Calculated properties

AlAs by DFT (r2SCAN) -> Voigt–Reuss–Hill shear modulus 45.19 GPa, E_Hill 113.3 GPa, elastic constant C11 117.5 GPa, elastic constant C12 56.01 GPa, elastic constant C44 58.50 GPa; vs experiment: shear modulus 44 GPa, Young's modulus 116 GPa, C11 119.9 GPa (zincblende), C12 57.5 GPa (zincblende), C44 59 GPa
Hf2PtAl3 (space group Cmmm) by PET-OMat-S (machine-learned potential) -> Voigt–Reuss–Hill shear modulus 69.68 GPa, E_Hill 177.3 GPa, ν_VRH 0.273, longitudinal wave speed c_L in a polycrystal 4.702 km/s, transverse wave speed c_T in a polycrystalline solid 2.629 km/s, Debye temperature from elastic constants 336.4 K
Rb2HfF4Cl2 (space group C2/m) by DFT (PBEsol) -> Voigt–Reuss–Hill shear modulus 8.40 GPa, E_Hill 21.38 GPa, ν_VRH 0.273, longitudinal wave speed c_L in a polycrystal 2.560 km/s, transverse wave speed c_T in a polycrystalline solid 1.430 km/s
RuSn (space group Pm-3m) by DFT (r2SCAN) -> Voigt–Reuss–Hill shear modulus 66.31 GPa, E_Hill 178.4 GPa, elastic constant C11 326.4 GPa, elastic constant C12 124.5 GPa, elastic constant C44 49.74 GPa, ν_VRH 0.345
Pb2Sn2SeTe3 (space group R3m) by DFT (PBEsol) -> Voigt–Reuss–Hill shear modulus 29.35 GPa, E_Hill 73.05 GPa, elastic constant C11 85.31 GPa, elastic constant C12 21.46 GPa, elastic constant C13 36.55 GPa, elastic constant C33 68.81 GPa
ordered Cd0.5Hg0.25Zn0.25S (space group P3m1) by MACE-MPA-0 (machine-learned potential) -> Voigt–Reuss–Hill shear modulus 16.88 GPa, E_Hill 45.73 GPa, elastic constant C11 74.43 GPa, elastic constant C12 42.73 GPa, elastic constant C13 36.08 GPa, elastic constant C33 95.00 GPa
In3NPAs (space group P3m1) by SevenNet-0 (machine-learned potential) -> Voigt–Reuss–Hill shear modulus 18.26 GPa, E_Hill 49.71 GPa, elastic constant C11 93.15 GPa, elastic constant C12 53.43 GPa, elastic constant C13 37.46 GPa, elastic constant C33 95.95 GPa
Bi3Tl3Se2STe3 (space group Cm) by PET-OMat-S (machine-learned potential) -> Voigt–Reuss–Hill shear modulus 14.52 GPa, E_Hill 37.07 GPa, ν_VRH 0.277, longitudinal wave speed c_L in a polycrystal 2.495 km/s, transverse wave speed c_T in a polycrystalline solid 1.386 km/s, Debye temperature from elastic constants 143.0 K
Na2BeS2 (space group Ibam) by PET-OMAD-S (machine-learned potential) -> Voigt–Reuss–Hill shear modulus 21.58 GPa, E_Hill 54.63 GPa, ν_VRH 0.266, longitudinal wave speed c_L in a polycrystal 5.582 km/s, transverse wave speed c_T in a polycrystalline solid 3.152 km/s, Debye temperature from elastic constants 396.7 K
ZrPt4Sn (space group F-43m) by MACE-MPA-0 (machine-learned potential) -> Voigt–Reuss–Hill shear modulus 49.55 GPa, E_Hill 136.3 GPa, elastic constant C11 224.8 GPa, elastic constant C12 160.9 GPa, elastic constant C44 66.44 GPa, ν_VRH 0.375
ordered Si0.75Ge0.25O2 (space group C2) by DFT (PBEsol) -> Voigt–Reuss–Hill shear modulus 33.12 GPa, E_Hill 56.18 GPa, highest Gamma-point phonon wavenumber of the calculated cell 1163 cm^-1, energy relative to the composition-weighted average of SiO2 and GeO2 in their P41212 forms 6.800 meV/atom, ν_VRH -0.152, longitudinal wave speed c_L in a polycrystal 4.684 km/s
Ca2AuZn3 (space group R-3m) by MACE-MPA-0 (machine-learned potential) -> Voigt–Reuss–Hill shear modulus 25.45 GPa, E_Hill 66.18 GPa, elastic constant C11 91.93 GPa, elastic constant C12 39.02 GPa, elastic constant C13 38.09 GPa, elastic constant C33 83.50 GPa